Computed values

Compound; Space group; Method; Result
CaLiN; P42/mmc; HSE06 hybrid DFT; net moment 0.00 μB/atom
Bi2SrTe4; R-3m; the study of doping limits (r²SCAN+rVV10, against HSE06's band edges); "n-type doping limit below the conduction-band bottom 0.45 eV; p-type doping limit above the valence-band top 0.59 eV"